At the r2SCAN + Boltzmann transport with a constant relaxation time level, YNi₂P₂ (space group No. 139) (r²SCAN geometry) (remark: this method missed its lab check on Hall coefficients for a constant mean free path) shows a low-field ordinary Hall constant at 295 K for a field applied along the a direction (positive if hole-like) of 1.12 ×10⁻¹⁰ m³/C, an ordinary weak-field Hall coefficient at 295 K with the field along the c axis (negative for electron-like carriers) of 1.75 ×10⁻¹⁰ m³/C and an orientationally averaged weak-field ordinary Hall coefficient at 295 K of 1.33 ×10⁻¹⁰ m³/C.

At the PBEsol + Boltzmann transport with electron-phonon scattering level, CrB-type VB (unit cell chosen so that c < a < b) (remark: the same calculation in r2SCAN missed its lab check on Hall coefficients for a constant mean free path) shows a low-field ordinary Hall constant at 295 K for a field applied along the a direction (positive if hole-like) of -6.47 ×10⁻¹⁰ m³/C, an ordinary Hall coefficient R_0 at 295 K in a weak field parallel to b (negative for electron-like carriers) of -1.66 ×10⁻¹⁰ m³/C, an ordinary weak-field Hall coefficient at 295 K with the field along the c axis (negative for electron-like carriers) of -8.01 ×10⁻¹⁰ m³/C, an orientationally averaged weak-field ordinary Hall coefficient at 295 K of -5.38 ×10⁻¹⁰ m³/C and a 295 K Hall mobility calculated from directional means (phonon scattering only) of 61 cm²/(V s).

At the PBEsol + Boltzmann transport with a constant mean free path level, LaNiIn4 (space group Cmcm) (r2SCAN structure, axes a < c < b) (remark: the same calculation in r2SCAN missed its lab check; a component's sign depends on the scattering that is assumed) shows a low-field ordinary Hall constant at 295 K for a field applied along the a direction (positive if hole-like) of -0.111 ×10⁻¹⁰ m³/C, an ordinary Hall coefficient R_0 at 295 K in a weak field parallel to b (negative for electron-like carriers) of 3.61 ×10⁻¹⁰ m³/C, an ordinary weak-field Hall coefficient at 295 K with the field along the c axis (negative for electron-like carriers) of 3.44 ×10⁻¹⁰ m³/C and an orientationally averaged weak-field ordinary Hall coefficient at 295 K of 2.31 ×10⁻¹⁰ m³/C.

At the HSE06 + Boltzmann transport with a constant relaxation time level, BaPdGe₃ (space group No. 107) (r²SCAN geometry) (remark: the same calculation in r2SCAN missed its lab check on Hall coefficients for a constant mean free path; the mean Hall coefficient's sign depends on the scattering that is assumed) shows a low-field ordinary Hall constant at 295 K for a field applied along the a direction (positive if hole-like) of 1.95 ×10⁻¹⁰ m³/C, an ordinary weak-field Hall coefficient at 295 K with the field along the c axis (negative for electron-like carriers) of 3.08 ×10⁻¹⁰ m³/C and an orientationally averaged weak-field ordinary Hall coefficient at 295 K of 2.33 ×10⁻¹⁰ m³/C.

At the PBEsol + Boltzmann transport with a constant relaxation time level, CaPtSn (space group No. 62) (structure optimized with r2SCAN, axes chosen so that c > a > b) (remark: the same calculation in r2SCAN missed its lab check on Hall coefficients for a constant mean free path; the mean Hall coefficient's sign depends on the scattering that is assumed) shows a low-field ordinary Hall constant at 295 K for a field applied along the a direction (positive if hole-like) of 4.59 ×10⁻¹⁰ m³/C, an ordinary Hall coefficient R_0 at 295 K in a weak field parallel to b (negative for electron-like carriers) of -3.15 ×10⁻¹⁰ m³/C, an ordinary weak-field Hall coefficient at 295 K with the field along the c axis (negative for electron-like carriers) of -0.502 ×10⁻¹⁰ m³/C and an orientationally averaged weak-field ordinary Hall coefficient at 295 K of 0.314 ×10⁻¹⁰ m³/C.

At the PBEsol + Boltzmann transport with a constant relaxation time level, Ca4Rh3H12 (space group Im-3m) (r2SCAN structure) (remark: the same calculation in r2SCAN missed its lab check on Hall coefficients for a constant mean free path; the mean Hall coefficient's sign depends on the scattering that is assumed) shows an ordinary Hall effect (OHE) coefficient at 295 K (weak field, negative for electrons) of 0.409 ×10⁻¹⁰ m³/C.

According to r2SCAN + Boltzmann transport with a constant mean free path, La7Os4C9 (space group C2/m) (r2SCAN structure, axes b < c < a) (remark: this method missed its lab check) has an orientationally averaged weak-field ordinary Hall coefficient at 295 K of 9.47 ×10⁻¹⁰ m³/C.

At the HSE06 + Boltzmann transport with a constant relaxation time level, Nb₅Si₃ (space group No. 140) (r²SCAN geometry) (remark: the same calculation in r2SCAN missed its lab check on Hall coefficients for a constant mean free path) shows a low-field ordinary Hall constant at 295 K for a field applied along the a direction (positive if hole-like) of -5.22 ×10⁻¹⁰ m³/C, an ordinary weak-field Hall coefficient at 295 K with the field along the c axis (negative for electron-like carriers) of -8.48 ×10⁻¹⁰ m³/C and an orientationally averaged weak-field ordinary Hall coefficient at 295 K of -6.31 ×10⁻¹⁰ m³/C.

According to r2SCAN + Boltzmann transport with a constant relaxation time, LaRhIn5 (space group P4/mmm) (r2SCAN structure) (remark: this method missed its lab check on Hall coefficients for a constant mean free path) has a low-field ordinary Hall constant at 295 K for a field applied along the a direction (positive if hole-like) of 1.36 ×10⁻¹⁰ m³/C, an ordinary weak-field Hall coefficient at 295 K with the field along the c axis (negative for electron-like carriers) of -3.82 ×10⁻¹⁰ m³/C and an orientationally averaged weak-field ordinary Hall coefficient at 295 K of -0.367 ×10⁻¹⁰ m³/C.

At the LAK + Boltzmann transport with a constant mean free path level, Chevrel phase InMo6Se8 (space group R-3) (r2SCAN structure) (remark: the same calculation in r2SCAN missed its lab check; a component's sign depends on the scattering that is assumed) shows a low-field ordinary Hall constant at 295 K for a field applied along the a direction (positive if hole-like) of 3.42 ×10⁻¹⁰ m³/C, an ordinary weak-field Hall coefficient at 295 K with the field along the c axis (negative for electron-like carriers) of -3.91 ×10⁻¹⁰ m³/C and an orientationally averaged weak-field ordinary Hall coefficient at 295 K of 0.979 ×10⁻¹⁰ m³/C.

At the HSE06 + Boltzmann transport with a constant relaxation time level, LuTe₃ (space group No. 63) (at the r2SCAN equilibrium geometry, lattice constants ordered a < c < b) (remark: the same calculation in r2SCAN missed its lab check on Hall coefficients for a constant mean free path; without dispersion, so weakly bound layers or chains may lie too far apart; so anisotropic that a polycrystal's value can lie far from the mean; numerically unsure, as it hardly conducts in one direction) shows a low-field ordinary Hall constant at 295 K for a field applied along the a direction (positive if hole-like) of -4.78 ×10⁻¹⁰ m³/C, an ordinary Hall coefficient R_0 at 295 K in a weak field parallel to b (negative for electron-like carriers) of 0.613 ×10⁻¹⁰ m³/C, an ordinary weak-field Hall coefficient at 295 K with the field along the c axis (negative for electron-like carriers) of -7.85 ×10⁻¹⁰ m³/C and an orientationally averaged weak-field ordinary Hall coefficient at 295 K of -4.01 ×10⁻¹⁰ m³/C.

At the r2SCAN + Boltzmann transport with a constant mean free path level, Au5Sn (space group R32) (r2SCAN structure) (remark: this method missed its lab check; the mean Hall coefficient's sign depends on the scattering that is assumed; the bands' parts of the mean Hall coefficient nearly cancel, so unequal scattering could change even its sign) shows a low-field ordinary Hall constant at 295 K for a field applied along the a direction (positive if hole-like) of 0.674 ×10⁻¹⁰ m³/C, an ordinary weak-field Hall coefficient at 295 K with the field along the c axis (negative for electron-like carriers) of -0.097 ×10⁻¹⁰ m³/C and an orientationally averaged weak-field ordinary Hall coefficient at 295 K of 0.417 ×10⁻¹⁰ m³/C.

At the PBEsol + Boltzmann transport with a constant relaxation time level, Hf2SnC MAX phase (space group P63/mmc) (r2SCAN structure) (remark: the same calculation in r2SCAN missed its lab check on Hall coefficients for a constant mean free path) shows a low-field ordinary Hall constant at 295 K for a field applied along the a direction (positive if hole-like) of -3.07 ×10⁻¹⁰ m³/C, an ordinary weak-field Hall coefficient at 295 K with the field along the c axis (negative for electron-like carriers) of -0.984 ×10⁻¹⁰ m³/C and an orientationally averaged weak-field ordinary Hall coefficient at 295 K of -2.37 ×10⁻¹⁰ m³/C.

According to r2SCAN + Boltzmann transport with electron-phonon scattering, cubic Al₃Zr (remark: this method missed its lab check on Hall coefficients for a constant mean free path) has an ordinary Hall effect (OHE) coefficient at 295 K (weak field, negative for electrons) of -1.12 ×10⁻¹⁰ m³/C and a 295 K carrier Hall mobility (phonon scattering only) of 11 cm²/(V s).

According to r2SCAN with spin–orbit coupling + Boltzmann transport with a constant relaxation time, YPd2Al (space group P63/mmc) (r2SCAN structure) (remark: the same calculation in r2SCAN missed its lab check on Hall coefficients for a constant mean free path; the mean Hall coefficient's sign depends on the scattering that is assumed) has a low-field ordinary Hall constant at 295 K for a field applied along the a direction (positive if hole-like) of 0.262 ×10⁻¹⁰ m³/C, an ordinary weak-field Hall coefficient at 295 K with the field along the c axis (negative for electron-like carriers) of 0.461 ×10⁻¹⁰ m³/C and an orientationally averaged weak-field ordinary Hall coefficient at 295 K of 0.328 ×10⁻¹⁰ m³/C.

According to HSE06 + Boltzmann transport with a constant relaxation time, LaIr3Ge2 (space group P6/mmm) (r2SCAN structure) (remark: the same calculation in r2SCAN missed its lab check on Hall coefficients for a constant mean free path; so anisotropic that a polycrystal's value can lie far from the mean) has a low-field ordinary Hall constant at 295 K for a field applied along the a direction (positive if hole-like) of 1.00 ×10⁻¹⁰ m³/C, an ordinary weak-field Hall coefficient at 295 K with the field along the c axis (negative for electron-like carriers) of -10.5 ×10⁻¹⁰ m³/C and an orientationally averaged weak-field ordinary Hall coefficient at 295 K of -2.84 ×10⁻¹⁰ m³/C.

At the HSE06 + Boltzmann transport with a constant relaxation time level, LaRh₂Ge₂ (space group No. 139) (r²SCAN geometry) (remark: the same calculation in r2SCAN missed its lab check on Hall coefficients for a constant mean free path; a component's sign depends on the scattering that is assumed; so anisotropic that a polycrystal's value can lie far from the mean) shows a low-field ordinary Hall constant at 295 K for a field applied along the a direction (positive if hole-like) of 5.41 ×10⁻¹⁰ m³/C, an ordinary weak-field Hall coefficient at 295 K with the field along the c axis (negative for electron-like carriers) of 5.13 ×10⁻¹⁰ m³/C and an orientationally averaged weak-field ordinary Hall coefficient at 295 K of 5.32 ×10⁻¹⁰ m³/C.

At the r2SCAN with spin–orbit coupling + Boltzmann transport with a constant mean free path level, CaRhIn (space group No. 62) (structure optimized with r2SCAN, axes chosen so that c > a > b) (remark: the same calculation in r2SCAN missed its lab check; a component's sign depends on the scattering that is assumed) shows a low-field ordinary Hall constant at 295 K for a field applied along the a direction (positive if hole-like) of -1.36 ×10⁻¹⁰ m³/C, an ordinary Hall coefficient R_0 at 295 K in a weak field parallel to b (negative for electron-like carriers) of -6.40 ×10⁻¹⁰ m³/C, an ordinary weak-field Hall coefficient at 295 K with the field along the c axis (negative for electron-like carriers) of -1.36 ×10⁻¹⁰ m³/C and an orientationally averaged weak-field ordinary Hall coefficient at 295 K of -3.04 ×10⁻¹⁰ m³/C.

According to r2SCAN + Boltzmann transport with a constant mean free path, NiPdAs (space group No. 189) (r²SCAN geometry) (remark: this method missed its lab check; the bands' parts of the mean Hall coefficient nearly cancel, so unequal scattering could change even its sign) has a low-field ordinary Hall constant at 295 K for a field applied along the a direction (positive if hole-like) of 0.917 ×10⁻¹⁰ m³/C, an ordinary weak-field Hall coefficient at 295 K with the field along the c axis (negative for electron-like carriers) of -0.568 ×10⁻¹⁰ m³/C and an orientationally averaged weak-field ordinary Hall coefficient at 295 K of 0.422 ×10⁻¹⁰ m³/C.

At the LAK + Boltzmann transport with a constant mean free path level, beta-Ta₂H (relaxed using the r2SCAN functional, a the shortest axis and c the longest) (remark: the same calculation in r2SCAN missed its lab check) shows a low-field ordinary Hall constant at 295 K for a field applied along the a direction (positive if hole-like) of 2.69 ×10⁻¹⁰ m³/C, an ordinary Hall coefficient R_0 at 295 K in a weak field parallel to b (negative for electron-like carriers) of 1.54 ×10⁻¹⁰ m³/C, an ordinary weak-field Hall coefficient at 295 K with the field along the c axis (negative for electron-like carriers) of 0.841 ×10⁻¹⁰ m³/C and an orientationally averaged weak-field ordinary Hall coefficient at 295 K of 1.69 ×10⁻¹⁰ m³/C.

At the r2SCAN with spin–orbit coupling + Boltzmann transport with a constant mean free path level, Ag₂BiO₃ (space group No. 52) (relaxed using the r2SCAN functional, a the shortest axis and c the longest) (remark: the same calculation in r2SCAN missed its lab check; its Fermi surface is small, so slight doping could change this greatly; so anisotropic that a polycrystal's value can lie far from the mean) shows a low-field ordinary Hall constant at 295 K for a field applied along the a direction (positive if hole-like) of -487 ×10⁻¹⁰ m³/C, an ordinary Hall coefficient R_0 at 295 K in a weak field parallel to b (negative for electron-like carriers) of -269 ×10⁻¹⁰ m³/C, an ordinary weak-field Hall coefficient at 295 K with the field along the c axis (negative for electron-like carriers) of 304 ×10⁻¹⁰ m³/C and an orientationally averaged weak-field ordinary Hall coefficient at 295 K of -151 ×10⁻¹⁰ m³/C.

At the LAK + Boltzmann transport with a constant relaxation time level, Li₂PtGa (space group No. 216) (r²SCAN geometry) (remark: the same calculation in r2SCAN missed its lab check on Hall coefficients for a constant mean free path; the mean Hall coefficient's sign depends on the scattering that is assumed) shows an ordinary Hall effect (OHE) coefficient at 295 K (weak field, negative for electrons) of 0.625 ×10⁻¹⁰ m³/C.

According to PBEsol + Boltzmann transport with a constant relaxation time, Y₃PbC (space group No. 221) (r²SCAN geometry) (remark: the same calculation in r2SCAN missed its lab check on Hall coefficients for a constant mean free path) has an ordinary Hall effect (OHE) coefficient at 295 K (weak field, negative for electrons) of -9.26 ×10⁻¹⁰ m³/C.

According to r2SCAN + Boltzmann transport with a constant mean free path, Zr₂Al₄C₅ (space group No. 166) (r²SCAN geometry) (remark: this method missed its lab check; so anisotropic that a polycrystal's value can lie far from the mean) has a low-field ordinary Hall constant at 295 K for a field applied along the a direction (positive if hole-like) of 15.8 ×10⁻¹⁰ m³/C, an ordinary weak-field Hall coefficient at 295 K with the field along the c axis (negative for electron-like carriers) of -2.83 ×10⁻¹⁰ m³/C and an orientationally averaged weak-field ordinary Hall coefficient at 295 K of 9.60 ×10⁻¹⁰ m³/C.